Calculations on Ni₁₅O₁₆ [R3̄m] with r2SCAN yield a width of the transparency window above the lowest plasmon of 0.00 eV, a spectral bandwidth of optical hyperbolicity of 0.09 eV, a metric chroma (C*) of 12, a CIE L* of 58, an a* of 0.00 and a CIELAB b* of -12. Calculations on Cs2CuCrS4 [Fddd] with r2SCAN yield a width of the transparency window above the lowest plasmon of 0.28 eV, a spectral bandwidth of optical hyperbolicity of 0.29 eV, a metric chroma (C*) of 11, a CIE L* of 54, an a* of -6 and a CIELAB b* of 9. With r2SCAN, we obtain for NaSc2S3 [P-3m1] a width of the transparency window above the lowest plasmon of 0.00 eV, a spectral bandwidth of optical hyperbolicity of 0.78 eV, a metric chroma (C*) of 23, a CIE L* of 39, an a* of 5 and a CIELAB b* of -23. With r2SCAN, we obtain for AlB₂ [P6/mmm] a width of the transparency window above the lowest plasmon of 0.70 eV, a spectral bandwidth of optical hyperbolicity of 0.17 eV, a metric chroma (C*) of 14, a CIE L* of 81, an a* of 5 and a CIELAB b* of 13. With r2SCAN, we obtain for ordered Zr₀.₈Ti₀.₂N [R3̄m] a width of the transparency window above the lowest plasmon of 0.00 eV, a spectral bandwidth of optical hyperbolicity of 0.00 eV, a metric chroma (C*) of 16, a CIE L* of 95, an a* of -4 and a CIELAB b* of 15. Calculations on Sc₂AsSe [I4₁/amd] with r2SCAN yield a width of the transparency window above the lowest plasmon of 0.00 eV, a spectral bandwidth of optical hyperbolicity of 0.00 eV, a metric chroma (C*) of 5, a CIE L* of 60, an a* of -1 and a CIELAB b* of -5. Calculations on BaNiO3 [Pm-3m] with r2SCAN yield a width of the transparency window above the lowest plasmon of 0.00 eV, a spectral bandwidth of optical hyperbolicity of 0.00 eV, a metric chroma (C*) of 26, a CIE L* of 77.7, an a* of 1 and a CIELAB b* of 26. With r2SCAN, we obtain for Li₅Ni₃N₃ [P6̄2m] a width of the transparency window above the lowest plasmon of 0.36 eV, a spectral bandwidth of optical hyperbolicity of 0.84 eV, a metric chroma (C*) of 1, a CIE L* of 73, an a* of 1 and a CIELAB b* of 1. Calculations on ScHf₃N₄ [Pm3̄m] with r2SCAN yield a width of the transparency window above the lowest plasmon of 0.16 eV, a spectral bandwidth of optical hyperbolicity of 0.00 eV, a metric chroma (C*) of 15, a CIE L* of 97, an a* of -5 and a CIELAB b* of 14. With r2SCAN, we obtain for Sr₃CrSe₅ [P6₃/mcm] a width of the transparency window above the lowest plasmon of 0.00 eV, a spectral bandwidth of optical hyperbolicity of 1.15 eV, a metric chroma (C*) of 5, a CIE L* of 57, an a* of -4 and a CIELAB b* of 3. With r2SCAN, we obtain for In₃S₄ [R3̄m] a width of the transparency window above the lowest plasmon of 1.02 eV, a spectral bandwidth of optical hyperbolicity of 1.00 eV, a metric chroma (C*) of 13, a CIE L* of 52, an a* of 8 and a CIELAB b* of -11. Calculations on Pr₅Bi₄Te [I4/m] with r2SCAN yield a width of the transparency window above the lowest plasmon of 0.00 eV, a spectral bandwidth of optical hyperbolicity of 0.00 eV, a metric chroma (C*) of 0.0, a CIE L* of 69, an a* of 0.00 and a CIELAB b* of 0.0. Calculations on Y₃Se₃S [I4₁32] with r2SCAN yield a width of the transparency window above the lowest plasmon of 0.00 eV, a spectral bandwidth of optical hyperbolicity of 0.00 eV, a metric chroma (C*) of 15, a CIE L* of 47, an a* of -4 and a CIELAB b* of -14. With r2SCAN, we obtain for La₄MgTi₃O₁₂ [P1̄] a width of the transparency window above the lowest plasmon of 0.00 eV, a spectral bandwidth of optical hyperbolicity of 0.00 eV, a metric chroma (C*) of 4, a CIE L* of 43, an a* of 4 and a CIELAB b* of 0.0. Calculations on Sr₃Bi₂O [Cmcm] with r2SCAN+rVV10 yield a width of the transparency window above the lowest plasmon of 0.24 eV, a spectral bandwidth of optical hyperbolicity of 2.11 eV, a metric chroma (C*) of 21, a CIE L* of 67, an a* of -2 and a CIELAB b* of 20. Calculations on ZrSeBr [Pmmn] with r2SCAN yield a width of the transparency window above the lowest plasmon of 0.11 eV, a spectral bandwidth of optical hyperbolicity of 1.59 eV, a metric chroma (C*) of 11, a CIE L* of 53, an a* of 7 and a CIELAB b* of -9. Calculations on Cu₇Zn₉ [Pm3̄m] with r2SCAN yield a width of the transparency window above the lowest plasmon of 0.00 eV, a spectral bandwidth of optical hyperbolicity of 0.00 eV, a metric chroma (C*) of 36, a CIE L* of 78, an a* of 36 and a CIELAB b* of 3. With r2SCAN, we obtain for Sc₂ZrN₃ [C2/m] a width of the transparency window above the lowest plasmon of 0.68 eV, a spectral bandwidth of optical hyperbolicity of 0.00 eV, a metric chroma (C*) of 57, a CIE L* of 36, an a* of 52 and a CIELAB b* of -24. Calculations on Ba₄Te₂I₃ [P3̄m1] with r2SCAN yield a width of the transparency window above the lowest plasmon of 2.08 eV, a spectral bandwidth of optical hyperbolicity of 0.37 eV, a metric chroma (C*) of 9, a CIE L* of 38, an a* of -2 and a CIELAB b* of -9. With r2SCAN, we obtain for Li2AgIn [F-43m] a width of the transparency window above the lowest plasmon of 0.00 eV, a spectral bandwidth of optical hyperbolicity of 0.00 eV, a metric chroma (C*) of 26, a CIE L* of 95, an a* of -8 and a CIELAB b* of 25. Calculations on Y₃SnN [Pm3̄m] with r2SCAN yield a width of the transparency window above the lowest plasmon of 0.00 eV, a spectral bandwidth of optical hyperbolicity of 0.00 eV, a metric chroma (C*) of 20, a CIE L* of 61.7, an a* of 16 and a CIELAB b* of -12. Calculations on Ta2NbWS8 [Imm2] with r2SCAN yield a width of the transparency window above the lowest plasmon of 0.82 eV, a spectral bandwidth of optical hyperbolicity of 0.21 eV, a metric chroma (C*) of 7, a CIE L* of 61, an a* of -2 and a CIELAB b* of -7. Calculations on Ga₁₁S₁₆ [P4̄m2] with r2SCAN yield a width of the transparency window above the lowest plasmon of 1.84 eV, a spectral bandwidth of optical hyperbolicity of 0.00 eV, a metric chroma (C*) of 6, a CIE L* of 54, an a* of -1 and a CIELAB b* of -6. Calculations on ZnAl₅O₈ [F4̄3m] with r2SCAN yield a width of the transparency window above the lowest plasmon of 5.74 eV, a spectral bandwidth of optical hyperbolicity of 0.00 eV, a metric chroma (C*) of 27, a CIE L* of 11, an a* of 21 and a CIELAB b* of -18. With r2SCAN, we obtain for MgNi2Sb [Fm-3m] a width of the transparency window above the lowest plasmon of 0.00 eV, a spectral bandwidth of optical hyperbolicity of 0.00 eV, a metric chroma (C*) of 14, a CIE L* of 82, an a* of -8 and a CIELAB b* of 12. Calculations on Bi₃SeS₃ [P2₁/m] with r2SCAN+rVV10 yield a width of the transparency window above the lowest plasmon of 0.00 eV, a spectral bandwidth of optical hyperbolicity of 0.85 eV, a metric chroma (C*) of 4, a CIE L* of 76, an a* of -4 and a CIELAB b* of -1. Calculations on MgHf₅N₆ [C2/m] with r2SCAN yield a width of the transparency window above the lowest plasmon of 0.12 eV, a spectral bandwidth of optical hyperbolicity of 0.00 eV, a metric chroma (C*) of 23, a CIE L* of 91, an a* of -6 and a CIELAB b* of 23. Calculations on La₃SCl₃ [Pm3̄m] with r2SCAN yield a width of the transparency window above the lowest plasmon of 1.71 eV, a spectral bandwidth of optical hyperbolicity of 0.00 eV, a metric chroma (C*) of 11, a CIE L* of 68, an a* of 7 and a CIELAB b* of -8.5. Calculations on Hf₅NbN₆ [C2/m] with r2SCAN yield a width of the transparency window above the lowest plasmon of 0.00 eV, a spectral bandwidth of optical hyperbolicity of 0.00 eV, a metric chroma (C*) of 6, a CIE L* of 92.6, an a* of -1 and a CIELAB b* of 5. Calculations on cubic NaWO₃ with r2SCAN yield a width of the transparency window above the lowest plasmon of 1.71 eV, a spectral bandwidth of optical hyperbolicity of 0.00 eV, a metric chroma (C*) of 91, a CIE L* of 92, an a* of -17 and a CIELAB b* of 89. With r2SCAN+rVV10, we obtain for TlSn₂Se₃ [Immm] a width of the transparency window above the lowest plasmon of 0.00 eV, a spectral bandwidth of optical hyperbolicity of 0.11 eV, a metric chroma (C*) of 5, a CIE L* of 78, an a* of -3 and a CIELAB b* of -4. With r2SCAN, we obtain for LaSc2S4 [Cmcm] a width of the transparency window above the lowest plasmon of 0.00 eV, a spectral bandwidth of optical hyperbolicity of 0.23 eV, a metric chroma (C*) of 11, a CIE L* of 48, an a* of -3 and a CIELAB b* of -11.